DFT results

- HfO2 (Pca21), C on O's site next to F on O's site, in its lowest form at each charge: DD-r²SCAN (remark: unreliable, as a carrier is only weakly bound; not checked against measurements) min eig(Pij), elastic dipole tensor, q = -3, EF − E_VBM = 0 (positive for expansion) 6.2 eV, median eigenvalue of Pij for q = -3 and EF = Ev (positive = lattice expansion) 20.4 eV, highest principal component of the elastic dipole tensor, P_max (charge state -3, Fermi level at the valence band maximum, positive for expansion of the host) 30.0 eV
- wurtzite BeO, Ge incorporated on the Be sublattice (Ge(Be)), net charge +2 e: r2SCAN on-site force constant of Ge along the softest direction 39.3 eV/Å², intermediate principal on-site spring constant k_mid of germanium 45.3 eV/Å², on-site spring constant k_max of germanium in the direction of greatest stiffness 45.3 eV/Å²
- heavily In-doped ZnO (P6₃mc) at a doping level of 5.9×10²⁰ cm⁻³ (1.39% of Zn replaced), periodic arrangement of neutral dopant atoms, cell size and shape as in the undoped r2SCAN bulk: r2SCAN (remark: not checked against measurements) ⟨Δa/a⟩ expected on full cell relaxation 0.194 %, c-axis strain εc for an unconstrained cell 0.201 %, basal-plane strain upon cell relaxation 0.190 %, lattice strain Δa/a0 normalised by the number of dopant atoms per unit volume 3.30 Å^3, calculated bandgap variation arising from impurity-induced lattice strain alone -0.009 eV
- clean Si(001)-2×1, with its top layer of Ge, reaction Si (adatom) + Ge (top layer) → Si (top layer) + Ge (adatom) (an adatom's exchange into the top layer), 2.36 nm² cell: r²SCAN+rVV10 (remark: not checked against measurements) E_rxn -0.02 eV, reaction energy into the product at the optimal site identified -0.28 eV